AlNiCoNb(110) (F-43m, no. 216), 8.3 Å thick layer by PBEsol => magnetic moment per atom 0.00 μB per atom
Co$_{3}$Fe$_{3}$Mn(11-20) (R3m, no. 160), 3.7 Å thick layer by r²SCAN => magnetic moment per atom 2.68 μB per atom
ordered Hf$_{0.5}$Ti$_{0.5}$VO$_{4}$(100) (Cmmm, no. 65), 9.7 Å thick layer by r2SCAN+rVV10 => magnetic moment per atom 0.17 μB per atom
CoMoNb$_{2}$ (Fm-3m, no. 225) by r²SCAN => magnetic moment per atom 0.29 μB per atom
Ni$_{2}$Pt$_{4}$Co$_{3}$, (100)-oriented slab, thickness ≈ 8 Å, indices referred to the ordered cell, Cu substituted for the outermost Pt by r²SCAN => magnetic moment per atom 0.97 μB per atom
SrCuFeCoF8 (Cmm2) by PBEsol => magnetic moment per atom 0.67 μB per atom
Cu$_{4}$NiPt$_{5}$ (P4/mmm, no. 123) by HSE12 => magnetic moment per atom 0.16 μB per atom
KH2NiPO5 (Pmn21), (100) surface, 11.0 Å film by HSE06 => magnetic moment per atom 0.20 μB per atom
CoFe$_{3}$Mn, (010)-oriented slab, thickness ≈ 8 Å, indices referred to the ordered cell by HISS => magnetic moment per atom 2.89 μB per atom
tetragonal B2Co2Sm (I4/mmm) by mBEEF => magnetic moment per atom 1.15 μB per atom
Cu$_{4}$Pt$_{2}$Co(010) (Immm, no. 71), 9.0 Å thick layer by PBEsol => magnetic moment per atom 0.31 μB per atom
L12 Fe$_{3}$Ge by WC => magnetic moment per atom 1.56 μB per atom [measured: saturation moment per atom = 1.65 μB (cubic)]
In$_{2}$FeSe$_{4}$ (I-42m, no. 121) by PBEsol => magnetic moment per atom 0.57 μB per atom
PbMnTeO$_{6}$(11-20) (P312, no. 149), 7.7 Å thick layer by PBEsol (remark: not the ground state) => magnetic moment per atom 0.33 μB per atom
Mg3Pr (Fm-3m), (110) surface, 5.2 Å film by PBEsol (remark: doubtful: the run may have ended in a false, metastable or unconverged electronic or spin state) => magnetic moment per atom 0.66 μB per atom
MnCu$_{4}$TeSe$_{3}$ (Cm, no. 8) by PBEsol => magnetic moment per atom 0.33 μB per atom